[DFT-PBEsol] KAuCl4 (space group P2_1/c, monoclinic), uniaxial strain ∥ [010]: +1.6% (remark: doubtful): directional harmonic mean hole mass ⟨1/m_h*⟩⁻¹ = 2.622 m_e